Calculated properties

- beta-gallia, calcium-for-gallium substitution next to an oxygen vacancy, charge +3, spin 1, on the Ga site with 4 O at a mean 1.84 Å and the O site with 3 Ga at a mean 1.91 Å, about C1 symmetry, nucleus: Ga with 6 O at 1.92 to 2.07 Å, 2.07 Å from the atom with the most spin, mean of 2 alike: r²SCAN on HSE06 geometries site spin magnetisation (Voronoi-cell integration) -0.007 electrons
- hafnon (hafnium orthosilicate), scandium-for-hafnium substitution, charge 0, spin 1/2, about C1 symmetry, nucleus: Si with 4 O at 1.59 to 1.67 Å, 1.67 Å from the atom with the most spin: HSE06 hybrid DFT (remark: a lower, rearranged state exists) site spin magnetisation (Voronoi-cell integration) -0.011 electrons, site-projected net spin of s character (PAW sphere) -0.003 electrons, site-projected net spin of p character (PAW sphere) -0.008 electrons, d-orbital spin population in the atom's PAW sphere -0.002 electrons
- germanium-I, silicon on a lattice site next to the hydrogen interstitial, at the measured lattice, charge 0, spin 1/2, about C3v symmetry, nucleus: Ge with 4 Ge at 2.44 to 2.45 Å, 7.66 Å from the atom with the most spin, mean of 3 alike: HSE06 hybrid DFT (remark: this charge is never the stable one; probably depends on the cell's size) site spin magnetisation (Voronoi-cell integration) 0.008 electrons, site-projected net spin of s character (PAW sphere) 0.002 electrons, site-projected net spin of p character (PAW sphere) 0.002 electrons
- diamond cubic elemental silicon, silver on a lattice site, charge +1, spin 1, about Cs symmetry, nucleus: Si with 4 Si at 2.35 to 2.36 Å, 6.79 Å from the atom with the most spin, mean of 5 alike: HSE06 hybrid DFT (remark: the ground state is unsure) site spin magnetisation (Voronoi-cell integration) 0.032 electrons, site-projected net spin of s character (PAW sphere) 0.002 electrons, site-projected net spin of p character (PAW sphere) 0.013 electrons, d-orbital spin population in the atom's PAW sphere 0.001 electrons
- B4 zinc(II) oxide, rhodium-for-zinc substitution, charge +1, spin 1, about C3v symmetry, nucleus: Rh with 5 O at 2.04 to 2.08 Å, part of the defect and with the most spin: HSE06 hybrid DFT site spin magnetisation (Voronoi-cell integration) 1.453 electrons, site-projected net spin of s character (PAW sphere) 0.002 electrons, site-projected net spin of p character (PAW sphere) 0.032 electrons, d-orbital spin population in the atom's PAW sphere 1.346 electrons, f-orbital spin population in the atom's PAW sphere 0.001 electrons
- 4H-SiC in P63mc, Be on Si's site next to vanadium (V, which isn't a vacancy) on Si's site, 4H polytype, charge -2, spin 1/2, on the hexagonal site of Si and the quasi-cubic site of Si, about Cs symmetry, nucleus: Si with 4 C at 1.85 to 1.89 Å, 2.96 Å from the atom with the most spin, mean of 2 alike: PBEsol on HSE06 geometries site spin magnetisation (Voronoi-cell integration) 0.009 electrons
- cubic yttrium(III) oxide in Ia-3, hafnium-for-yttrium substitution next to a nitrogen-for-oxygen substitution, charge -1, spin 1/2, on the Y site with 6 O at a mean 2.28 Å, about C1 symmetry, nucleus: Y with 6 O at 2.25 to 2.38 Å, 3.8 Å from the atom with the most spin: HSE06 hybrid DFT site spin magnetisation (Voronoi-cell integration) 0.129 electrons, site-projected net spin of s character (PAW sphere) 0.005 electrons, site-projected net spin of p character (PAW sphere) 0.019 electrons, d-orbital spin population in the atom's PAW sphere 0.060 electrons, f-orbital spin population in the atom's PAW sphere 0.004 electrons
- hexagonal gallium(III) nitride, iron-for-gallium substitution next to a phosphorus-for-nitrogen substitution, charge -1, spin 2, about Cs symmetry, nucleus: Fe with 3 N at 1.99 to 2.07 Å and 1 P at 2.25 Å, part of the defect and with the most spin: HSE06 hybrid DFT site spin magnetisation (Voronoi-cell integration) 3.539 electrons, site-projected net spin of s character (PAW sphere) 0.024 electrons, site-projected net spin of p character (PAW sphere) 0.066 electrons, d-orbital spin population in the atom's PAW sphere 3.355 electrons